Simulation summary

- orthorhombic ZrAgAl (No. 63), (100) slab, 9.3 Å thick film: HSE work function 3.54 eV
- In2SnS (I-42d), (110) surface, 6.6 Å film: GGA-PBEsol work function 4.39 eV
- tetragonal Hf₃Ru₂Ir (No. 123): r²SCAN+SOC calculated band gap 0.00 eV
- hexagonal Co₂Al₅ (No. 194), substitutional germanium on the aluminum site (Ge(Al)) (next to 10 Al and 3 Co), 1 of 20 replaced: SOGGA substitution energy 0.51 eV
- D019 WCo3 (P63/mmc): PBEsol+DMFT largest lasting moment of a d shell in the paramagnet 0.239 μB, largest instantaneous moment of a d shell 1.462 μB
- trigonal Mg₃Hg₂ZnTe₆ (No. 156): LAK calculated widest gap near the Fermi level 0.641 eV, calculated gap between filled and empty levels 0.641 eV
- trigonal NiPt₂I₉ (No. 150): OFR2 net magnetic moment 0.09 μB/atom
- monoclinic Nb₂Te₃ (No. 11), neutral niobium vacancy (V(Nb)) (8-fold site), 30-atom host supercell: HSE density of states within about 0.4 eV of the Fermi level 0.364 states/eV per atom
- cubic KBiO₃ (No. 201), neutral potassium vacancy (V(K)) (3-fold site), 60-atom host supercell: r²SCAN+D4 net spin moment of the cell 0.990 μB, largest spin moment on one atom 0.042 μB
- orthorhombic MnCu₃O₄ (No. 69): SevenNet-l3i5 (machine-learned potential) shear modulus (Hill average) 21.78 GPa, Young's modulus (Hill average) 61.85 GPa, highest zone-centre vibration of the computed cell 469.0 cm⁻¹, energy of mixing from CuO and MnO in the P42/mmc structure -33.17 meV/atom, Poisson's ratio (Hill average) 0.420, longitudinal speed of sound in a polycrystal 5.339 km/s
- cubic TaRhCuGa (No. 216): optB88-vdW (remark: doubtful: the gap is so narrow that the bands may be crossed or inverted) calculated band gap 0.08 eV
- tetragonal NdSF (No. 129), (100) slab, 5.8 Å thick film: r²SCAN (remark: doubtful: the cell isn't fully relaxed) electron affinity 4.62 eV
- orthorhombic AgBiSF₂ (No. 63): r²SCAN calculated smallest direct gap 2.989 eV
- tetragonal Ta₅Mo₄Ni (No. 123), (110) slab, 9.0 Å thick film: EAM (force field) surface energy 2.15 J/m2
- Ag₃O₄, slab model of the (010) surface, around 9 angstroms thick, outermost oxygen swapped out for nitrogen: AM05 density of states within about 0.2 eV of the Fermi level 0.461 states/eV per atom
- TiV₂C₂, slab model of the (112̄0) surface, film thickness ~7 Å, plane indexed on the ordered lattice, Zr replacing the outermost Ti atoms: HSE (remark: doubtful) work function 3.25 eV